Within HSE06 on r2SCAN geometries, an O atom (bonded to 4 In; 3.45 Å from the defect) at interstitial H (charge -1; as a hydroxyl; nearest metals In at 2.2 Å, In at 2.5 Å, Zn at 2.5 Å, In at 2.9 Å and Zn at 3.2 Å) in amorphous In-Zn oxide (In:Zn = 2:1) (remark: such values missed their lab check; a learned potential made the glass; it may ionize in a larger cell; metals trap two of the electrons, and in HSE06 such forms are almost never as stable as charge +1) is found to have a quadrupole coupling C_Q of ¹⁷O of 2.57 MHz. Within HSE06 on r2SCAN geometries, an O atom (bonded to 3 Zn; to 1 In and 3 Zn without the defect; 2.67 Å from the defect) at interstitial H (charge -1; as a hydroxyl; nearest metals Zn at 2.5 Å, Zn at 2.5 Å, In at 2.7 Å, Zn at 2.7 Å and Zn at 2.8 Å) in amorphous indium gallium zinc oxide with an atomic ratio of In:Ga:Zn = 1:1:4 (remark: such values missed their lab check; a learned potential made the glass; metals trap two of the electrons, and in HSE06 such forms are almost never as stable as charge +1; includes a lasting rearrangement of the glass) is found to have a quadrupole coupling C_Q of ¹⁷O of 3.30 MHz. An O atom (bonded to 2 In and 2 Zn; 3.61 Å from the defect) at an O vacancy holding two H (charge 0; as two H on metals; the missing O was bonded to 3 In and 1 Zn; nearest metals In at 2.0 Å, In at 2.1 Å, Zn at 2.5 Å, In at 2.6 Å and Zn at 3.2 Å) in amorphous In-Ga-Zn oxide (In:Ga:Zn = 2:1:3) was studied in r2SCAN meta-GGA (remark: such values missed their lab check; a learned potential made the glass), where its quadrupole coupling C_Q of ¹⁷O equals -1.53 MHz and its field-gradient asymmetry η equals 0.70. Within r2SCAN with semicore states, an O atom (bonded to 2 Ga and 1 Zn at 1.81 to 1.89 Å) in amorphous gallium zinc oxide with an atomic Ga:Zn ratio of 1:1 (defect-free, quenched sample 8) (remark: such values missed their lab check; a learned potential made the glass) is found to have a quadrupole coupling C_Q of ¹⁷O of 5.45 MHz. Within r2SCAN meta-GGA, an O atom (bonded to 3 In; 3.22 Å from the defect) at interstitial H (charge -1; as H on metal; nearest metals Zn at 1.7 Å, In at 1.8 Å, In at 2.8 Å, In at 2.8 Å and Ga at 3.4 Å) in amorphous indium gallium zinc oxide with an atomic ratio of In:Ga:Zn = 3:1:2 (remark: such values missed their lab check; a learned potential made the glass; usually not the lowest form at this charge) is found to have a quadrupole coupling C_Q of ¹⁷O of 4.59 MHz and a field-gradient asymmetry η of 0.56. Within r2SCAN meta-GGA, an O atom (bonded to 1 In, 1 Ga and 1 Zn; 3.36 Å from the defect) at an O vacancy (charge +2; the missing O was bonded to 2 Ga and 1 Zn; nearest metals Ga at 1.6 Å, Ga at 2.0 Å, Zn at 2.4 Å, Ga at 3.3 Å and Zn at 3.3 Å) in amorphous indium gallium zinc oxide with an atomic ratio of In:Ga:Zn = 1:3:6 (remark: such values missed their lab check; a learned potential made the glass; includes a lasting rearrangement of the glass) is found to have a quadrupole coupling C_Q of ¹⁷O of 4.05 MHz and a field-gradient asymmetry η of 0.17. An O atom (bonded to 1 Ga and 3 Zn at 1.85 to 2.31 Å) in amorphous gallium zinc oxide with an atomic Ga:Zn ratio of 1:2 (defect-free, quenched sample 3) was studied in LAK on r2SCAN geometries (remark: such values missed their lab check; a learned potential made the glass), where its quadrupole coupling C_Q of ¹⁷O equals -3.43 MHz. Within HSE06 on r2SCAN geometries, an O atom (bonded to 1 In, 1 Ga and 1 Zn; to 1 In, 2 Ga and 1 Zn without the defect; 3.03 Å from the defect) at an O vacancy (charge +2; the missing O was bonded to 1 In, 2 Ga and 1 Zn; nearest metals In at 2.0 Å, Ga at 2.0 Å, Zn at 2.2 Å, Ga at 2.4 Å and Ga at 3.4 Å) in amorphous In-Ga-Zn oxide (In:Ga:Zn = 2:3:1) (remark: such values missed their lab check; a learned potential made the glass; includes a lasting rearrangement of the glass) is found to have a quadrupole coupling C_Q of ¹⁷O of 4.01 MHz. Within r2SCAN meta-GGA, an O atom (bonded to 2 In, 1 Ga and 1 Zn; 2.82 Å from the defect) at an O vacancy with one H 3.4 Å away (charge -1; as H on metal; the missing O was bonded to 1 In, 1 Ga and 2 Zn; the metals nearest to the vacant site are In at 1.4 Å, In at 2.1 Å, In at 2.1 Å, Zn at 3.0 Å and Ga at 3.4 Å) in amorphous In-Ga-Zn oxide (In:Ga:Zn = 4:2:3) (remark: such values missed their lab check; a learned potential made the glass; metals trap two of the electrons, and in HSE06 such forms are almost never as stable as charge +1) is found to have a quadrupole coupling C_Q of ¹⁷O of -2.27 MHz and a field-gradient asymmetry η of 0.52. Within r2SCAN with semicore states, an O atom (bonded to 4 In at 2.10 to 2.17 Å) in amorphous indium zinc oxide with an atomic In:Zn ratio of 5:1 (defect-free, quenched sample 3) (remark: such values missed their lab check; a learned potential made the glass) is found to have a quadrupole coupling C_Q of ¹⁷O of 2.02 MHz. Within LAK on r2SCAN geometries, an O atom (bonded to 3 Ga; 3.41 Å from the defect) at interstitial H (charge -1; as a hydroxyl; nearest metals Ga at 2.4 Å, Ga at 2.4 Å, Ga at 2.7 Å, Zn at 2.8 Å and Ga at 3.1 Å) in amorphous gallium zinc oxide with an atomic Ga:Zn ratio of 2:1 (remark: such values missed their lab check; a learned potential made the glass; metals trap two of the electrons; includes a lasting rearrangement of the glass) is found to have a quadrupole coupling C_Q of ¹⁷O of 5.73 MHz. Within r2SCAN with semicore states, an O atom (bonded to 3 In and 1 Ga at 2.04 to 2.25 Å) in amorphous indium gallium oxide with an atomic In:Ga ratio of 2:1 (defect-free, quenched sample 3) (remark: such values missed their lab check; a learned potential made the glass; the sign means little, as η is near 1) is found to have a quadrupole coupling C_Q of ¹⁷O of 2.07 MHz. An O atom (bonded to 4 Zn; 2.97 Å from the defect) at an O vacancy holding two H (charge +2; as one H on metal and a hydroxyl; the missing O was bonded to 1 In, 1 Ga and 2 Zn; nearest metals Zn at 2.0 Å, Zn at 2.0 Å, In at 2.2 Å, Ga at 2.4 Å and Zn at 3.4 Å) in amorphous In-Ga-Zn oxide (In:Ga:Zn = 1:1:2) was studied in HSE06 on r2SCAN geometries (remark: such values missed their lab check; a learned potential made the glass), where its quadrupole coupling C_Q of ¹⁷O equals -0.87 MHz. Within HSE06 on r2SCAN geometries, an O atom (neighbours Zn at 1.87 Å (which has 4 O), Zn at 2.05 Å (4 O), In at 2.12 Å (6 O), In at 2.13 Å (6 O); 3.88 Å from the defect) at an O vacancy holding one H (charge +1; as H on metal; the missing O was bonded to 5 Zn; nearest metals Zn at 1.9 Å, Zn at 2.0 Å, Zn at 2.1 Å, Zn at 2.4 Å and Zn at 2.5 Å) in amorphous indium zinc oxide with an atomic In:Zn ratio of 1:2 (remark: such values missed their lab check; a learned potential made the glass) is found to have a quadrupole coupling C_Q of ¹⁷O of -1.34 MHz and a field-gradient asymmetry η of 0.70. Within HSE06 on r2SCAN geometries, an O atom (bonded to 4 In; 3.22 Å from the defect) at interstitial H (charge -1; as a hydroxyl; nearest metals Zn at 2.5 Å, Ga at 2.7 Å, In at 2.7 Å, Zn at 2.7 Å and In at 2.9 Å) in amorphous indium gallium zinc oxide with an atomic ratio of In:Ga:Zn = 3:1:1 (remark: such values missed their lab check; a learned potential made the glass; it may ionize in a larger cell; metals trap two of the electrons, and in HSE06 such forms are almost never as stable as charge +1) is found to have a quadrupole coupling C_Q of ¹⁷O of 2.19 MHz. An O atom (bonded to 4 In; 2.56 Å from the defect) at an O vacancy holding one H (charge +1; as H on metal; the missing O was bonded to 4 In; nearest metals In at 2.0 Å, In at 2.2 Å, In at 2.2 Å, In at 2.3 Å and Ga at 3.3 Å) in amorphous indium gallium zinc oxide with an atomic ratio of In:Ga:Zn = 3:2:1 was studied in r2SCAN meta-GGA (remark: such values missed their lab check; a learned potential made the glass), where its quadrupole coupling C_Q of ¹⁷O equals 2.58 MHz and its field-gradient asymmetry η equals 0.25. An O atom (neighbours Ga at 1.82 Å (which has 4 O), Ga at 1.89 Å (5 O), Zn at 2.02 Å (4 O); 2.53 Å from the defect) at an O vacancy holding one H (charge +1; as H on metal; the missing O was bonded to 2 Ga and 1 Zn; nearest metals Ga at 1.8 Å, Ga at 2.2 Å, Zn at 2.4 Å, Ga at 2.9 Å and Ga at 3.1 Å) in amorphous gallium zinc oxide with an atomic Ga:Zn ratio of 5:1 was studied in r2SCAN meta-GGA (remark: such values missed their lab check; a learned potential made the glass), where its quadrupole coupling C_Q of ¹⁷O equals 5.00 MHz and its field-gradient asymmetry η equals 0.68. Within LAK on r2SCAN geometries, an O atom (bonded to 3 Ga at 1.91 to 2.03 Å) in a-Ga2O3 (defect-free, quenched sample 7) (remark: such values missed their lab check; a learned potential made the glass) is found to have a quadrupole coupling C_Q of ¹⁷O of 3.06 MHz. An O atom (bonded to 3 In; 2.96 Å from the defect) at interstitial H (charge +1; as a hydroxyl; nearest metals In at 2.7 Å, In at 2.7 Å, In at 2.7 Å, In at 3.2 Å and In at 3.2 Å) in amorphous indium gallium zinc oxide with an atomic ratio of In:Ga:Zn = 10:1:1 was studied in HSE06 on r2SCAN geometries (remark: such values missed their lab check; a learned potential made the glass; the structure isn't a minimum in HSE06), where its quadrupole coupling C_Q of ¹⁷O equals -2.10 MHz. Within r2SCAN meta-GGA, an O atom (bonded to 3 Ga; 2.94 Å from the defect) at an O vacancy holding one H (charge +1; as H on metal; the missing O was bonded to 3 Ga; nearest metals Ga at 1.7 Å, Ga at 1.9 Å, Ga at 2.4 Å, Ga at 3.6 Å and Ga at 3.8 Å) in amorphous indium gallium zinc oxide with an atomic ratio of In:Ga:Zn = 1:4:1 (remark: such values missed their lab check; a learned potential made the glass) is found to have a quadrupole coupling C_Q of ¹⁷O of 4.12 MHz and a field-gradient asymmetry η of 0.79. An O atom (bonded to 2 In and 2 Ga at 1.87 to 2.38 Å) in amorphous indium gallium zinc oxide with an atomic ratio of In:Ga:Zn = 1:2:1 (defect-free, quenched sample 5) was studied in LAK on r2SCAN geometries (remark: such values missed their lab check; a learned potential made the glass), where its quadrupole coupling C_Q of ¹⁷O equals 2.26 MHz. Within HSE06 on r2SCAN geometries, an O atom (bonded to 1 Ga and 2 Zn; 3.28 Å from the defect) at interstitial H (charge +1; as a hydroxyl; nearest metals In at 2.5 Å, Zn at 2.5 Å, Zn at 2.5 Å, Ga at 2.8 Å and Zn at 3.1 Å) in a-InGaZnO4 (remark: such values missed their lab check; a learned potential made the glass; the sign means little, as η is near 1) is found to have a quadrupole coupling C_Q of ¹⁷O of 3.18 MHz. Within r2SCAN with semicore states, an O atom (bonded to 1 In and 2 Ga at 1.85 to 2.14 Å) in amorphous indium gallium oxide with an atomic In:Ga ratio of 1:2 (defect-free, quenched sample 3) (remark: such values missed their lab check; a learned potential made the glass) is found to have a quadrupole coupling C_Q of ¹⁷O of 4.31 MHz. Within r2SCAN with semicore states, an O atom (bonded to 2 In and 2 Zn at 1.99 to 2.27 Å) in amorphous In-Ga-Zn oxide (In:Ga:Zn = 5:1:6) (defect-free, quenched sample 6) (remark: such values missed their lab check; a learned potential made the glass) is found to have a quadrupole coupling C_Q of ¹⁷O of 4.46 MHz. An O atom (bonded to 3 In and 1 Zn; 3.85 Å from the defect) at interstitial H (charge -1; as a hydroxyl; nearest metals Zn at 2.5 Å, In at 2.5 Å, Zn at 2.6 Å, In at 2.7 Å and Zn at 2.7 Å) in amorphous In-Zn oxide (In:Zn = 1:3) was studied in LAK on r2SCAN geometries (remark: such values missed their lab check; a learned potential made the glass; it may ionize in a larger cell; metals trap two of the electrons, and in HSE06 such forms are almost never as stable as charge +1), where its quadrupole coupling C_Q of ¹⁷O equals -1.61 MHz. An O atom (bonded to 4 In; 2.23 Å from the defect) at interstitial H (charge -1; as H on metal; nearest metals Ga at 1.5 Å, In at 2.0 Å, In at 2.8 Å, Ga at 3.1 Å and In at 3.5 Å) in amorphous indium gallium oxide with an atomic In:Ga ratio of 1:1 was studied in HSE06 on r2SCAN geometries (remark: such values missed their lab check; a learned potential made the glass; usually not the lowest form at this charge), where its quadrupole coupling C_Q of ¹⁷O equals 2.17 MHz. An O atom (bonded to 3 In and 1 Ga at 1.92 to 2.36 Å) in amorphous indium gallium zinc oxide with an atomic ratio of In:Ga:Zn = 2:1:1 (defect-free, quenched sample 8) was studied in LAK on r2SCAN geometries (remark: such values missed their lab check; a learned potential made the glass; the sign means little, as η is near 1), where its quadrupole coupling C_Q of ¹⁷O equals -3.31 MHz. Within LAK on r2SCAN geometries, an O atom (bonded to 3 Ga; 3.07 Å from the defect) at an O vacancy (charge 0; the missing O was bonded to 3 Ga; nearest metals Ga at 1.6 Å, Ga at 2.5 Å, Zn at 2.6 Å, Ga at 2.6 Å and Ga at 3.3 Å) in amorphous In-Ga-Zn oxide (In:Ga:Zn = 1:3:2) (remark: such values missed their lab check; a learned potential made the glass) is found to have a quadrupole coupling C_Q of ¹⁷O of 5.19 MHz. Within LAK on r2SCAN geometries, an O atom (bonded to 3 In and 1 Zn; 3.86 Å from the defect) at interstitial H (charge -1; as H on metal; nearest metals Zn at 1.6 Å, Ga at 2.9 Å, In at 3.0 Å, Zn at 3.0 Å and In at 3.5 Å) in amorphous In-Ga-Zn oxide (In:Ga:Zn = 2:1:2) (remark: such values missed their lab check; a learned potential made the glass; usually not the lowest form at this charge) is found to have a quadrupole coupling C_Q of ¹⁷O of 2.27 MHz. An O atom (bonded to 4 In; 3.13 Å from the defect) at an O vacancy holding one H (charge +1; as H on metal; the missing O was bonded to 4 In; nearest metals In at 2.0 Å, In at 2.3 Å, In at 2.4 Å, In at 2.8 Å and In at 4.0 Å) in a-In2O3 was studied in r2SCAN meta-GGA (remark: such values missed their lab check; a learned potential made the glass), where its quadrupole coupling C_Q of ¹⁷O equals 3.57 MHz and its field-gradient asymmetry η equals 0.67.